Within DFT (LDA), a sheet of PtTeSe4 (P-1) (2 layers) is found to have an IP of 5.3 eV. Within revTPSS, a 2D form of molybdenum ditelluride (P6̄m2) (4 layers) is found to have an IP of 5.0 eV. When MoTe2 (P63/mmc) is measured, the ionisation energy is 4.9 eV ((0001) face, photoemission). Within DFT-HSE06, the (112̄0) Al₂In₃P₄Sb surface (R3m) (8.3 Å film) is found to have an IP of 5.5 eV. Within r²SCAN+D3(BJ), the (100) MoCs₂OCl₅ surface (I4mm) (3.6 Å film) is found to have an IP of 5.7 eV.